Computed values

At the r2SCAN level, AlCuHg2S4 (space group I-4) shows a magnetic moment of 0.0 μB/atom. At the HSE06 level, As2B6P (space group Fddd) shows a computed band gap of 2.0 eV. According to r2SCAN, a CaPt2Si2(101) slab (space group I4/mmm) (remark: perhaps lowered by a distortion) has a surface energy of 1.1 J/m2. At the r2SCAN level, BaBe3O4 (space group P-62c) (temperature: 300, grain: 20) shows a lattice thermal conductivity in its best direction at 300 K by the Boltzmann equation in r2SCAN of 17.80 W/(m K), a mean lattice thermal conductivity with one isotope of each element at 300 K by the Boltzmann equation in r2SCAN of 16.40 W/(m K), a share of the heat-carrying phonons' scattering that is by four-phonon collisions at 300 K by the Boltzmann equation in r2SCAN of 3.5 %, a free path beyond which half of the heat is carried at 300 K by the Boltzmann equation in r2SCAN of 43.9 nm, a lattice thermal conductivity along a at 300 K by the Boltzmann equation in r2SCAN of 17.80 W/(m K) and a lattice thermal conductivity along b at 300 K by the Boltzmann equation in r2SCAN of 17.80 W/(m K). According to r2SCAN, CuSnZn (space group F-43m) has a ratio of the second-greatest to the greatest of the three principal plasma energies of 1, a share of sunlight that a flat surface absorbs of 26 %, a transmittance of daylight through a film 10 nm thick of 19 %, a plasmonic quality −ε1/ε2 at 633 nm of 0.03, a reflectance at 633 nm of 46 % and a contrast of the reflectance between polarisations at 633 nm of 0 points. At the a fit to the RPA's screening (on r2SCAN's bands) level, Ga2PSe (space group P3m1) shows an inverse range of the screening of 1.21 Å⁻¹. According to HSE06, Sr3LuBi3 (space group R3c) has a computed least direct gap of 1.09 eV. At the r2SCAN+rVV10 level, AlCrP (space group I4mm) shows a volume of 12 Å³/atom.